DFT results

Nb2SeS3 (space group R-3m, #166) was studied in r²SCAN+rVV10, where its plasma frequency equals 3.45 eV, its rms Fermi velocity equals 4.06 ×10⁵ m/s, its resistivity times mean free path equals 18.0 ×10⁻¹⁶ Ω m², its lowest plasma frequency equals 1.08 eV, its highest plasma frequency equals 4.16 eV and its resistivity times mean free path along best axis equals 12.5 ×10⁻¹⁶ Ω m².